| compound | space group | case | functional | remark | result |
|---|---|---|---|---|---|
| monoclinic HfO2 | - | Mo-for-Hf substitution (MoHf), charge state 0, total spin 1, approximate point group C1 | r2SCAN on HSE06 geometries | - | net spin magnetization summed over all Hf sites 0.05 electrons; net spin magnetization summed over all Mo sites 1.60 electrons; net spin magnetization summed over all O sites 0.35 electrons |
| hexagonal La2O3 | - | F–vacancy defect pair (FO–VLa), lowest-energy configuration for each charge state | DD-r2SCAN | not checked against measurements | relaxation volume at charge -3, Fermi level at the top of the valence band 8.8 Å3; relaxation volume in charge state -3 with the Fermi level at the conduction band minimum 7.3 Å3 |
| deprotonation of [Zn(C4H4O6)(H2O)5] in water to give [Zn(C4H4O6)(OH)(H2O)3]⁻, H2O and H⁺ | - | ligand, in any protonation state: L-tartrate | LC-ωPBE-D3(BJ)/SMD//B3LYP-D4 with no outer waters and a literature proton hydration energy | the same calculation in ωB97M-V/SMD missed its lab check; the method's mean absolute error on like measurements is 4.1 log units | pK_a at 25 °C 11.6 |
| reaction Ir(acac)(CO)2(g) + 12 N2O(g) → Ir(s) + 7 CO2(g) + 3/2 H2(g) + 12 N2(g) + 2 H2O(g) | - | acac: acetylacetonate | optB88-vdW//rev-vdW-DF2 | this method missed its lab check, putting depositions too far uphill | reaction energy without zero-point or thermal corrections -29.18 eV; Gibbs reaction energy at 200 °C, all gases at 1 bar each -36.38 eV; Gibbs reaction energy at 300 °C, all gases at 1 bar each -37.70 eV; Gibbs reaction energy at 400 °C, all gases at 1 bar each -39.05 eV |
| epsilon-SnCu3 | Pmmn | r2SCAN-relaxed structure, a < c < b | HSE06 | - | areal ballistic conductance for transport normal to the (111) plane 0.761 ×10¹⁵ S/m² |
| aqueous conversion of [Al(C5H7O2)(OH)(H2O)3]⁺ (octahedral, singlet, ligand bound by 2 carbonyl O) to [Al(C5H7O2)(OH)(H2O)2]⁺ (trigonal bipyramidal, singlet, ligand bound by 2 carbonyl O) | - | balanced by liquid water; ligand, in any protonation state: acetylacetonate | LC-ωPBE-D3(BJ)/SMD//B3LYP-D4 with no outer waters | not checked against measurements | standard Gibbs energy change at 25 °C 7.9 kJ/mol |
| Σ3 (111)[1-10] symmetric tilt grain boundary (coherent twin) in fcc Al | - | - | r²SCAN | - | smallest distance between two Al atoms 2.82 angstrom |
| loss of I⁺ from gas-phase SiI2⁺ leaving neutral SiI | - | - | ωB97M-V//ωB97X-D3(BJ) | not checked against measurements | D(0 K) 4.38 eV |
| bare Rh(111) | - | F atom (bonded to C; one of 6 alike) of intact adsorbed hexafluoroacetylacetone (enol), coverage 1.01 per nm² | RPBE ΔSCF on r2SCAN+rVV10 geometries | its lab check passed, but had no case like this | EB(F 1s) (EF = 0, calibrated to one experimental line) 686.90 eV |
| Co (0001), bare | - | inhibitor layer of 3-hexyne (bound by hexyne → C6H9* + ½ H2), slab cell with a surface area of 1.47 nm² | r2SCAN+rVV10 | this method missed its lab check on layers' densities and losses | saturation coverage θ_sat (filled until no sites remain or further molecules gain over 2.0 eV less than the first) 3.4 molecules per nm² |
| gas-phase reaction AsH2(OEt) → AsH2(OH) + C2H4 | - | - | CCSD(T)//PBE0-D3(BJ) | not checked against measurements | single-step enthalpy barrier at 298 K 265.8 kJ/mol |
| Mo(110)-(2×1)-O (θ = 1/2, 3-fold hollow sites) | - | surface Mo atom (bonded to H, O and 10 Mo, and to N of the adsorbate; 1.1 Å below the adsorbate-free surface's top heavy atom) beside the adsorbed product of the step NH3 → NH2* + H* (NH3 dissociates at a bond to H), at a coverage of 0.89/nm² | r2SCAN ΔSCF on r2SCAN+rVV10 geometries | the product may have lower forms | EB(Mo 3d5/2) (EF = 0, calibrated to one experimental line) 228.22 eV; ΔBE(Mo 3d5/2) vs. the substrate peak 0.32 eV; initial-state Mo 3d5/2 chemical shift referenced to the substrate signal 0.45 eV; final-state (screening) contribution to the Mo 3d5/2 binding energy shift from the substrate line -0.13 eV |
| pristine (010) facet of β-phase Ga2O3 | - | surface O atom (bonded to Ga, and to Mo of the adsorbate; 0.4 Å above the adsorbate-free surface's top heavy atom) beside the adsorbed product of the step MoO2Cl2 → MoO2Cl* + Cl*, at a coverage of 0.73/nm² | PBEsol ΔSCF on r2SCAN+rVV10 geometries | its lab check passed, but had no case like this; the surface is metastable, as it has a lower form; the product may have lower forms | O 1s binding energy (referenced to the vacuum level of the adsorbate-free surface, calibrated to one measured line) 537.07 eV; ΔBE(O 1s) vs. the substrate peak 0.64 eV |
| Ti(HN(CH3)2)CpN adsorbed on N/Ti-terminated TiN(100) | - | - | r2SCAN+rVV10//rev-vdW-DF2 | the same calculation in rev-vdW-DF2 missed its lab check | E_f (vs. Ti(s), CH4(g), NH3(g), H2(g)) 5.74 eV |
| amorphous In-Ga-Zn oxide (In:Ga:Zn = 2:1:1) | - | O atom (bonded to 2 In and 1 Ga; 3.79 Å from the defect) at an O vacancy holding one H (charge -1; as H on metal; the missing O was bonded to 1 Ga and 2 Zn; nearest metals Zn at 1.6 Å, Ga at 1.6 Å, Zn at 2.2 Å, Zn at 2.6 Å and In at 3.3 Å) | r²SCAN | not checked against measurements; a learned potential made the glass; the structure isn't a minimum in HSE06; it may ionize in a larger cell; metals trap two of the electrons, and in HSE06 such forms are almost never as stable as charge +1; without the cell's charged background, about 0.2 eV higher per unit of positive charge; with the core hole its sign may differ | initial-state chemical shift of the O 1s binding energy from its mean in the defect-free film -0.11 eV; O 1s binding energy shift without final-state effects, relative to the same atom in the absence of the defect -0.08 eV |
| amorphous 5:1:3 indium-gallium-zinc oxide | - | O atom (bonded to 2 In and 2 Zn at 1.89 to 2.32 Å), quenched structure 3, no defects | HSE06 on r2SCAN geometries | such values missed their lab check; a learned potential made the glass | electric quadrupole coupling constant C_Q of the O-17 nucleus 0.81 MHz |
| gaseous RuI2(CO)4⁻ | - | doublet, in loosely held pieces, anion of: tetracarbonyldiiodoruthenium | ωB97X-D3(BJ) | - | zero-point energy EZP 0.864 eV |
| strained Si(001)-2x1:Cl (+3.0% in-plane, negative for compression) | - | reaction H(g) + Cl* → HCl(g) (abstraction by a radical) at a surface Si atom, lateral cell area of 2.51 nm² | r2SCAN+rVV10 | - | R(H-Cl) in the transition-state geometry, new bond 1.69 angstrom; TS bond length of the Si–Cl bond that is cleaved 2.21 angstrom; lower bound on the size of the imaginary frequency along the reaction coordinate at the TS 698 cm^-1 |
| aqueous cleavage of the Si-F bond of Si(OSiH3)(OH)2-F (a cluster model of fluorinated SiO2) by OH⁻ | - | with 3 extra explicit water molecules and 1 M etchant, via an associative route | r2SCAN-D4/SMD//B3LYP-D4 | this method missed its lab check; the change with temperature is unreliable | log10 of the pseudo-first-order Eyring rate constant per bond in s⁻¹ at 80 °C and 1 mol/L etchant 5.6 |
| protolysis reaction TaF5(g) + CH3CH(CH3)OH(g) → Ta(CH3CH(CH3)O)F4(g) + HF(g) | - | - | transition-state theory with Eckart tunneling on PBE0-D3(BJ)//ωB97X-D3(BJ) | the same calculation in ωB97M-V missed its lab check on rates; overstated, as the saddle lies below the reactants | log10 of the bimolecular rate constant in cm³/(molecule·s) at 100 °C (high-pressure limit) -13.3; log10 of the bimolecular rate constant in cm³/(molecule·s) at 200 °C (high-pressure limit) -13.7; log10 of the bimolecular rate constant in cm³/(molecule·s) at 300 °C (high-pressure limit) -13.9; log10 of the bimolecular rate constant in cm³/(molecule·s) at 400 °C (high-pressure limit) -14.1 |
| Si–N bond cleavage by aqueous OH⁻ in the silicon nitride cluster model Si(NH2)F2-NH2 | - | with 3 extra explicit water molecules and 1 M etchant, via an associative route | ωB97M-V/C-PCM//B3LYP-D4 | this method missed its lab check | ΔG(separated reactants → product complex) at 25 °C -82.7 kJ/mol |
| Hf0.5Zr0.5O2:Al (Pca2₁, 18.8% cation-site substitution, 4.69% of O sites vacant for charge balance) | - | zero external stress, random alloy modelled by one Hf13Zr13Al6O61 SQS | r2SCAN+rVV10 | - | volume/cation 32.62 Å3; avg. polar displacement of anions vs. ideal fluorite lattice sites 0.174 angstrom |
| the second intermediate in the aqueous cleavage of the Si-O bond of SiF3-OSi(OH)3 (a cluster model of SiO2) by HF2⁻ | - | 3 further explicit waters, etchant at 1 mol/L, associative path; at this point: adduct | B3LYP-D4/C-PCM | - | internuclear distance of the scissile Si–O bond to the leaving group 1.740 angstrom |
| isolated neutral P–W atom pair | - | lowest-lying electronic state obtained | scalar-relativistic r2SCAN | - | E(next) − E(lowest) for the electron configurations found at R = 1.3 Å 0.64 eV; E(next) − E(lowest) for the electron configurations found at R = 1.4 Å 0.77 eV; E(next) − E(lowest) for the electron configurations found at R = 1.5 Å 0.62 eV; E(next) − E(lowest) for the electron configurations found at R = 1.6 Å 0.59 eV; E(next) − E(lowest) for the electron configurations found at R = 1.8 Å 0.68 eV; E(next) − E(lowest) for the electron configurations found at R = 2 Å 0.87 eV |
| amorphous 10:1:1 indium-gallium-zinc oxide | - | O atom (bonded to 3 In and 1 Ga; 3.75 Å from the defect) at interstitial H (charge +1; as a hydroxyl; nearest metals In at 2.6 Å, In at 2.6 Å, In at 3.0 Å, In at 3.1 Å and In at 3.2 Å) | HSE06 on r2SCAN geometries | such values missed their lab check; a learned potential made the glass; includes a lasting rearrangement of the glass | electric quadrupole coupling constant C_Q of the O-17 nucleus 1.91 MHz |
| amorphous In-Ga-O with In:Ga = 3:1 | - | O atom (bonded to 3 In; 3.21 Å from the defect) at interstitial H (charge -1; as a hydroxyl; nearest metals In at 2.6 Å, In at 2.7 Å, In at 2.8 Å, In at 2.9 Å and In at 3.1 Å) | HSE06 on r2SCAN geometries | such values missed their lab check; a learned potential made the glass; it may ionize in a larger cell; metals trap two of the electrons, and in HSE06 such forms are almost never as stable as charge +1 | electric quadrupole coupling constant C_Q of the O-17 nucleus 5.46 MHz |
| Ti(CH3)Cl3* ⟶ Ti(CH3)Cl2* + Cl* at the Al-terminated (110) facet of γ-phase TiAl | - | - | harmonic transition-state theory on r2SCAN+rVV10//rev-vdW-DF2 | the same calculation in rev-vdW-DF2 missed its lab check on barriers; the slab's lower magnetic state isn't used | log10(kf/s⁻¹) at 200 °C 7.1; log10(kf/s⁻¹) at 300 °C 8.2; log10(kf/s⁻¹) at 400 °C 9.0; log10 of the reactive sticking probability at 300 °C 0.0 |
| fourth intermediate in the aqueous cleavage of the Si-O bond of SiF3-OSi(OH)3 (a cluster model of SiO2) by H2PO4⁻ | - | 3 further explicit waters, etchant at 1 mol/L, associative path; at this point: adduct | B3LYP-D4/C-PCM | - | internuclear distance of the scissile Si–O bond to the leaving group 1.930 angstrom |
| ZrO2:Y (Pca2₁, 6.25% cation-site substitution, 1.56% of O sites vacant for charge balance) | - | (001)-oriented film at -3% biaxial strain, single Zr30Y2O63 special quasirandom structure | r2SCAN+rVV10 | - | Q_Bader(Y), mean 2.23 e; Q_Bader(Zr), mean 2.68 e; Q_Bader(O), mean -1.35 e |
| bulk ZnCl2 | Pna21 | etch reaction ZnCl2(s) + CH3OH(g) → ZnCl(OCH3)(g) + HCl(g) | r2SCAN+rVV10 | - | net reaction energy per atom removed 2.65 eV |
| interstitial O in amorphous InGaZnO4 of low density (5.24 g/cm³) | - | mean over sites | HSE06 (relaxed in HSE06) | a learned potential made the glass; not checked against measurements, and a related check on crystals missed | effective electron–electron correlation energy U -0.84 eV |
| N-for-S substitution in a freestanding monolayer of GaS | - | - | HSE06 | not checked against measurements | neutral formation energy with elemental references N2 gas and α-sulfur 2.63 eV |